Computed values

1. Sn2S3Se (#26): PBE0@PBE computed smallest direct gap 2.260 eV